Simulation summary

Crystal  Space group  System  Method  Remark  Result
amorphous Al2O3 on amorphous InGaZnO4  -  added N atom (bonded to 1 N at 1.08 Å and 1 Al at 2.05 Å with an angle of 171°; 0.4 Å into the amorphous Al2O3 from the interface) at an O vacancy with 2 N in place of 2 O beside it (charge +6; 0.1 Å into the amorphous Al2O3 from the interface) in a stack  DFT-HSE06  one small model of the interface; includes a wider rearrangement of the stack; an unsure alignment; atoms move off their sites  ground-state IAO charge of N 0.09 e
otherwise clean Si0.75Ge0.25(001)-2×1  -  band of the Si-H stretch of SiH bonded to Ge and two Si (one mode per cell) at the reacting site before the step H* + H* → H2(g) (at the two atoms of one dimer (Si-H and Si-H)), 2.4 nm² cell  DFT-PBEsol  -  harmonic normal-mode frequency 2090 cm^-1
zircon (ZrSiO4)  -  H_{i}-P_{Si} associate, charge 0, Cs symmetry, atom: the defect's P, with 1 H and 4 O as neighbours  DFT-r2SCAN  -  largest wavenumber from the one-atom partial Hessian (rest of the lattice frozen) 682 cm^-1; Einstein-oscillator wavenumber ν̃_E for one atom vibrating along its second-stiffest axis in an otherwise rigid lattice 640 cm^-1; Einstein wavenumber along the softest principal axis (all other atoms fixed) 607 cm^-1
interstitial H near the interfaces of HfO2 on an interfacial SiO2 layer on Si(001)  -  2.0 Å into the amorphous HfO2 from interface 3, the second interface of SiO2 with HfO2, bonded to 1 O at charge +1, bonded to 2 Hf at charge -1, Fermi level at the VBM of Si, against H2 molecules  DFT-r2SCAN  one site in one model; not checked against measurements  E_f (q = +1) 0.27 eV
zincite (ZnO)  -  H_{i}-N_{O} associate, net spin 1 μB at charge +3 and 0 μB at charge +2  DFT-r2SCAN  one charge is never the lowest (negative U); the pair isn't bound at some charges; one charge would lose its carrier to a band; such barriers missed their lab check, and real ones can be far lower  classical hole trapping barrier from configuration-coordinate potential energy curves, defect charge +2 before capture 0.57 eV
hydroxylated monoclinic ZrO2(-111), with 4.5 bridging OH per nm²  -  C atom (bonded to 4 C) of intact adsorbed tBuCOOH, coverage 0.75 per nm²  r2SCAN on r2SCAN+rVV10 geometries  at best metastable, as a reacted form is lower  ground-state partial charge on C from Bader analysis 0.11 e; Bader charge of C with the core hole (hole charge included) -1.00 e; Bader electron gain ΔN of the adsorbate in response to core ionization (overestimates the transferred charge) 0.09
thermal ALD of CuAl2 on Al-terminated θ-CuAl2(001) from [Cu(iPr-amd)]2, then Al(CH3)3  -  doses: 10 Pa for 2 s then 100 Pa for 10 s, with 5 s purges, iPr-amd: N,N'-diisopropylacetamidinate  a mean-field microkinetic model on rev-vdW-DF2 (worse than guessing on published processes)  this model missed its lab check; the precursor already loosens a ligand as it lands; the model has no sink for the precursor's carbon, so any that stays limits growth; saturation is unsure, as dense layers rebuild the surface; the cycles deposit an excess of the co-reactant's metal, with solid AlN favoured; the co-reactant alone keeps depositing its own metal  net Cu loading per cycle at T = 400 °C 0.00 atoms/nm²
OsAl  Pm-3m  Sn diffusing by the vacancy mechanism, on Os's site, paired with a vacancy of Os  optB86b-vdW on r2SCAN geometries  not checked against measurements; an upper bound; activation energies built on it missed their lab check  barrier to long-range 3D migration 2.99 eV; energy of the highest solute–vacancy exchange transition state above the lowest-energy solute–vacancy pair 1.50 eV
In-Ga-Zn oxide (amorphous, 1:4:1 metal atomic ratio)  -  O atom (bonded to 1 In, 1 Ga and 1 Zn; 3.01 Å from the defect) at an O vacancy holding one H (charge -1; as H on metal; the missing O was bonded to 3 Ga and 1 Zn; nearest metals Ga at 1.5 Å, Ga at 1.8 Å, Zn at 2.2 Å, Ga at 2.4 Å and Zn at 3.4 Å)  DFT-r2SCAN  not checked against measurements; a learned potential made the glass; it may ionize in a larger cell; metals trap two of the electrons, and in HSE06 such forms are almost never as stable as charge +1; without the cell's charged background, about 0.2 eV higher per unit of positive charge; with the core hole its sign may differ  initial-state O 1s binding energy relative to the average for oxygen in the defect-free film -0.31 eV; initial-state contribution to the O 1s binding energy shift, referenced to the same atom with no defect present -0.38 eV
reaction Nb(CH3)3Cl2* → Nb(CH2)(CH3)2Cl2* + H* on Si-terminated NbSi2(10-12) precovered with 9.8 H per nm²  -  1.53 nm² cell  harmonic transition-state theory on rev-vdW-DF2  this method missed its lab check on clean surfaces' barriers; the layer rearranges into a higher form than its reference, and a lower one may exist; the surface itself rearranges; may be too fast, as any rise to the separated fragments isn't counted  log10 of the rate constant of the forward reaction in s⁻¹ at 200 °C 8.3; log10 of the rate constant of the forward reaction in s⁻¹ at 300 °C 9.2; log10 of the rate constant of the forward reaction in s⁻¹ at 400 °C 9.8
Ta_6 adsorbed on TMS-functionalized α-cristobalite SiO2(101) (2.4 O-TMS and 2.4 OH groups per nm²)  -  lowest form found, unreacted with the surface  r2SCAN+rVV10  this method missed its lab check; may include a change of the surface itself; an atom lies within the surface; rests on an intact structure that is metastable against reacting with the surface  formation energy per atom relative to the bulk metal 3.18 eV; binding energy per atom relative to free atoms (positive = bound) 5.12 eV; E_4 + E_2 − E_N (adsorbed clusters, N the total number of atoms) 6.58 eV; E_3 + E_3 − E_N (adsorbed clusters, N the total number of atoms) 7.02 eV
hydroxylated h-La2O3(0001) with 10.0 OH nm⁻²  -  F atom (in F5W; bonded to W; F-W 1.87 Å) of the adsorbed product of the step O-H* + WF6 → O-WF5* + HF, coverage 0.83 per nm²  HSE06 ΔSCF on r2SCAN+rVV10 geometries  its lab check passed, but had no case like this; one of several forms of this termination; the surface is metastable, as it has a lower form; the product may have lower forms; a little less sure, as it converged slowly  F 1s BE (vs. E_vac of the adsorbate-free surface, one-point calibration to experiment) 688.39 eV
InAlP2 (P-4m2) with Be on 6.25% of the In sites (6.8×10²⁰ cm⁻³)  -  ordered alloy, periodic array of neutral dopants, at the undoped r2SCAN lattice, no spin-orbit coupling  LAK on r2SCAN geometries  not checked against measurements  depth of the Fermi level below the VBM 0.188 eV; energy difference between the conduction band edge and the Fermi level (E_c − E_F) 2.523 eV
PH3 adsorbed on bare monoclinic WO3(001)  -  coverage 0.92 per nm², intact  r2SCAN+rVV10  -  Q_Bader(adsorbate), net 0.17 e; E_vac(after adsorption) − E_vac(before adsorption) -0.63 eV
InP  F-43m  ordered alloy with Sn substituting for 1 of 8 In atoms, neutral In7SnP8 cell of symmetry F-43m, in shear on (111) along [11-2], other stresses relaxed  HSE06 on r2SCAN geometries  on a coarse k-mesh that may miss the band edges  E_g at the highest stress reached in r2SCAN (highest filled to lowest empty state, 0 if the impurity supplies carriers) 0.00 eV
GaN:Sn (P6₃mc) with [Sn] = 6.1×10²⁰ cm⁻³ (1.39% of N sites)  -  periodic array of neutral dopants, at the undoped r2SCAN lattice, no spin-orbit coupling  DFT-r2SCAN  not checked against measurements  calculated second-lowest minority-spin impurity band in the forbidden gap, mean energy relative to the valence band edge 1.62 eV; calculated bottom of the second-lowest minority-spin impurity band in the gap above the valence band edge 1.54 eV; calculated top of the second-lowest minority-spin impurity band in the band gap, measured from the valence-band maximum 1.69 eV; filling fraction of the second-lowest in-gap impurity band in the minority-spin channel 50 %; localization on Sn of the next-to-lowest minority-spin impurity band in the gap 34 %; projected weight on the tin dopant's neighbours of the second-lowest minority-spin impurity band in the band gap 24 %
c-BN  -  P_{i}, in the lowest form on its migration path  DFT-HSE06  a rival form or path lies close; not checked against measurements  lowest principal elastic dipole moment at charge +1 and E_F = E_v (positive sign: defect expands the lattice) 22.3 eV; intermediate principal value of the elastic dipole tensor (positive = expansive) for charge state +1, Fermi level at the VBM 36.8 eV; largest eigenvalue of the defect force-dipole tensor at charge +1, with the Fermi level at the valence band edge (positive when the defect expands the lattice) 65.1 eV
gallium zinc oxide (amorphous, 1 Ga per 2 Zn)  -  Ga atom (neighbours O at 1.85, 1.86 and 1.93 Å; H at 1.57 Å; nearest metal Zn at 3.02 Å; 1.57 Å from the defect) at an O vacancy holding two H (charge 0; as two H on metals; the missing O was bonded to 1 Ga and 3 Zn; nearest metals Ga at 1.7 Å, Zn at 2.2 Å, Zn at 2.4 Å, Zn at 2.5 Å and Zn at 3.3 Å)  HSE06 ΔSCF on r2SCAN geometries  not checked against measurements; a learned potential made the glass; includes a lasting rearrangement of the glass  Ga 2p XPS binding energy shift vs. the mean over Ga atoms in the defect-free film 0.04 eV
the aqueous cleavage of the Y-O bond of Y(OH)2(H2O)-OY(OH)2(H2O) (a cluster model of Y2O3) by H3PO4  -  3 further explicit waters, etchant at 1 mol/L, a path on which the metal first binds the new group  LC-ωPBE-D3(BJ)/SMD//B3LYP-D4  this method missed its lab check; in ωB97M-V/SMD it lies below a neighboring minimum, so is no barrier from that side; includes the metal's uptake of water; the metal may hold too few waters; forms with a further bridge, which can be much lower, were left out  Gibbs free energy of TS2 (Y–O bond formation with H transfer) relative to the separated reactants at 25 °C -142.2 kJ/mol; Gibbs energy ΔG of the Y–O bond-breaking transition state TS3 at 25 °C referenced to infinitely separated reactants -140.8 kJ/mol
clean Si-Co-Si trilayer-terminated CoSi2(111)  -  O atom (bonded to C and Ti, and to Si of the surface; one of 3 alike) of intact adsorbed Ti(OMe)4, coverage 0.91 per nm²  r2SCAN ΔSCF on r2SCAN+rVV10 geometries  not checked against measurements  core-level O 1s binding-energy shift (relative to O bonded to C and Ti in gaseous Ti(OMe)4, after adding the adsorbate-free surface's work function) 1.22 eV; initial-state part of the O 1s shift (relative to O bonded to C and Ti in gaseous Ti(OMe)4, after adding the adsorbate-free surface's work function) 3.43 eV; final-state (screening) part of the O 1s shift (relative to O bonded to C and Ti in gaseous Ti(OMe)4, after adding the adsorbate-free surface's work function) -2.21 eV
aqueous cleavage of the Si-Si bond of Si(OH)-Si at a corner of a ten-atom cage cut from silicon and capped with H, as on a (111) face (a cluster model of silicon) by water (helped by NH3)  -  3 further explicit waters, etchant at 1 mol/L, direct path with no adduct  PBE0-D3(BJ)/SMD//B3LYP-D4  this method missed its lab check  Gibbs free energy barrier at 25 °C (largest rise from the reactants or any preceding minimum) 58.7 kJ/mol; common logarithm of the transition-state theory (TST) rate per bond per second in 1 molar etchant at 25 °C 2.5
gaseous MnMe2  -  name: dimethylmanganese  binary-encounter-Bethe (BEB) theory on G0W0 levels//ωB97X-D3(BJ)  not checked against measurements  k_ion (Maxwellian electrons, k_BT = 2 eV) 4e-16 m³/s; k_ion (Maxwellian electrons, k_BT = 3 eV) 2.8e-15 m³/s; k_ion (Maxwellian electrons, k_BT = 5 eV) 1.7e-14 m³/s; k_ion (Maxwellian electrons, k_BT = 10 eV) 7.9e-14 m³/s
3-layer stack of α-In2Se3-type Ga2Se3 (fourfold side down) in AbBcA BcCaB CaAbC stacking  -  sites lettered from the bottom, anions in capitals  optB86b-vdW  not checked against measurements  a (constrained to the monolayer lattice constant a_ML) 3.800 angstrom
gaseous MoBr(CO)  -  name: bromo(carbonyl)molybdenum  binary-encounter-Bethe (BEB) theory on G0W0 levels//ωB97X-D3(BJ)  not checked against measurements  k_ion (Maxwellian electrons, k_BT = 2 eV) 7.9e-16 m³/s; k_ion (Maxwellian electrons, k_BT = 3 eV) 5.2e-15 m³/s; k_ion (Maxwellian electrons, k_BT = 5 eV) 2.7e-14 m³/s; k_ion (Maxwellian electrons, k_BT = 10 eV) 1.2e-13 m³/s
IrAl  Pm-3m  Ru diffusing by the vacancy mechanism, on Ir's site, paired with a vacancy of Ir  optB86b-vdW on r2SCAN geometries  not checked against measurements  solute–vacancy binding enthalpy at 0 K (positive when the pair is bound) -0.06 eV
single Y adatom on the Ta(110) surface  -  -  r2SCAN+rVV10  this method missed its lab check on metal adatoms  atomic adsorption energy with respect to the isolated atom (negative means binding) -5.081 eV
reactant-side complex (gas-phase ligand exchange, WH3Cl3 + BH3 → WH4Cl2 + BH2Cl)  -  singlet  ωB97X-D3(BJ)  -  Mayer bond order for the additional inter-reactant H-B bond 0.54; sum of Hirshfeld atomic charges Σq over the fragment from reactant 1 -0.04 e
gas-phase conversion of Ga(C2H5)2(OH) to Ga(C2H5)(OH)2 via protonolysis by H2O with release of C2H6  -  -  ωB97X-D3(BJ)  -  new Ga–O bond length in the first product 1.80 angstrom; Mayer bond order (MBO) of the newly formed Ga–O bond in the first product 1.10; Hirshfeld charge q(Ga) in the first product 0.60 e; distance between the newly bonded H and C atoms in the second product 1.10 angstrom; Mayer bond index for the H-C bond formed in the second product 0.98
gaseous SbH2Ph  -  name: dihydrido(phenyl)antimony  binary-encounter-Bethe (BEB) theory on Hartree-Fock orbitals with an ωB97M-V threshold  this method missed its lab check  maximum total ionisation cross section by electron impact 17.9 Å²
clean α-Al2O3(0001) surface  -  band of the symmetric N-C stretch of CH3 bonded to N (mixed with the rock of CH3 bonded to N; the higher in wavenumber of 2 such; one mode per cell) at the reacting site after the step SiMe2(NMe2)2 → SiMe2(NMe2)* + NMe2*, 1.4 nm² cell  rev-vdW-DF2  not checked against measurements; other bonds also changed, which the equation doesn't show; the product may have lower forms  surface-normal component of the infrared intensity per cell 45 km/mol
In-Ga-Zn oxide (amorphous, 2:1:2 metal atomic ratio)  -  O atom (bonded to 1 In, 1 Ga and 1 Zn; 3.01 Å from the defect) at interstitial H (charge -1; as a hydroxyl; nearest metals Ga at 2.3 Å, Ga at 2.5 Å, Ga at 2.6 Å, Zn at 2.6 Å and In at 2.6 Å)  DFT-r2SCAN  such values missed their lab check; a learned potential made the glass; metals trap two of the electrons, and in HSE06 such forms are almost never as stable as charge +1; includes a lasting rearrangement of the glass  ¹⁷O quadrupole coupling constant (C_Q) 4.02 MHz; EFG asymmetry parameter η 0.84
gas-phase dissociative electron attachment e⁻ + Ir(iPr-amd)(C2H4) → Ir(C2H4)⁻ + iPr-amd  -  iPr-amd: N,N'-diisopropylacetamidinato  PBE0-D3(BJ)//ωB97X-D3(BJ)  not checked against measurements; a ground state's spin is unsure  thermochemical threshold at 0 K 3.09 eV